First-principles data

[r2SCAN+D3(BJ)] (110)-oriented half-Heusler ZnLiAs surface, 8.3 Å film: electron affinity (EA) = 2.71 eV
[PBEsol+D3(BJ)] InGa3Se3S (Pm), sheet, 2 layers (remark: doubtful): electron affinity (EA) = 4.29 eV
[DFT-r2SCAN] Ge6SnSe8, neutral Se monovacancy (next to 2 Ge and 1 Sn) in a sheet, 30-atom cell: electron affinity (EA) = 4.45 eV
[DFT-HSE06] In5P3Sb2 (C2), (100) surface, 19.4 Å film: electron affinity (EA) = 3.29 eV
[HSEsol] (010)-oriented CaCs2ClI3 surface (Immm), 12.1 Å film: electron affinity (EA) = 1.51 eV
[DFT-HSE06] CsGaBr4 (Pnma), (100) surface, 12.2 Å film: electron affinity (EA) = 2.77 eV
[HSE06+D3] ZrSn2S4Se2 (C2/m), sheet, 2 layers: electron affinity (EA) = 5.46 eV
[r2SCAN+D3(BJ)] Sb6Se2Te7 (Cm), atomically thin sheet, 1 layer (remark: doubtful): electron affinity (EA) = 4.18 eV
[HISS] lanthanum platinum iodide (LaPtI), atomically thin sheet: electron affinity (EA) = 3.87 eV
[DFT-r2SCAN] (11-20)-oriented Zn2CdS2Te surface (P3m1), 8.1 Å film: electron affinity (EA) = 3.75 eV
[DFT-HSE06] rubidium lithium ruthenium fluoride (RbLiRuF6) (P312), (11-20) slab, 5.3 Å film (remark: doubtful: the run may have ended in a false, metastable or unconverged electronic or spin state): electron affinity (EA) = 4.97 eV
[WC] cesium mercury indium selenide (CsHg2InSe4) (I222), (100) slab, 13.7 Å film: electron affinity (EA) = 3.43 eV
[DFT-HSE06] (010)-oriented GaIn4As4Sb surface (Cm), 6.5 Å film: electron affinity (EA) = 4.29 eV
[r2SCAN+D4] (010)-oriented InZnNO surface (Pmc21), 17.4 Å film: electron affinity (EA) = 5.28 eV
[HISS] (100)-oriented Ag2Cs3Cl3Br2 surface (I4/mmm), 7.7 Å film: electron affinity (EA) = 2.16 eV
[DFT-PBEsol] (100)-oriented Ag2TeI4 surface (I4/m), 8.0 Å film: electron affinity (EA) = 4.72 eV
[PBEsol+D3] indium gallium aluminum antimonide (In2GaAl2Sb5) (I-4m2), (100) slab, 4.5 Å film: electron affinity (EA) = 3.77 eV
[HISS] tantalum tungsten oxide (Ta2W2O11) (R-3m), atomically thin sheet, 2 layers: electron affinity (EA) = 5.66 eV
[rVV10] Sb2SeTe2 (P2/m), atomically thin sheet, 1 layer: electron affinity (EA) = 4.82 eV
[r2SCAN+rVV10] (100)-oriented ZnSr2PAs surface (P21/m), 21.1 Å film: electron affinity (EA) = 2.38 eV
[HSEsol] bismuth aluminum oxide (BiAlO3), (100) thin film, about 8 Å thick (on the ordered crystal's own axes), with La for the outermost Bi: electron affinity (EA) = 2.48 eV
[DFT-HSE06] cesium manganese bismuth chloride (CsMnBiCl6) (P312), (11-20) slab, 10.2 Å film: electron affinity (EA) = 3.25 eV
[SCAN] hafnium selenide (HfSe2) (R-3m), atomically thin sheet, 4 layers: electron affinity (EA) = 5.09 eV
[DFT (LDA)] potassium tin hydride (KSnH) (Ama2), (100) slab, 14.0 Å film: electron affinity (EA) = 2.83 eV